{"compound": "bare TiN(100) surface", "system": "reaction BuNH2 → C4H10N* + H* (by C-H scission, with the H going to the surface's N; BuNH2 = butylamine), 1.16 nm² supercell", "method": "r2SCAN+rVV10", "final-state (FS) bond length of the new H–N bond [Å]": 1.04}
{"compound": "bare β-Si3N4(0001)", "system": "reaction MeOH → OMe* + H* (dissociative adsorption), 1.50 nm² supercell", "method": "r2SCAN+rVV10", "equilibrium length of the product's newly created H-N bond [Å]": 1.02, "equilibrium length of the product's newly created O-Si bond [Å]": 1.63}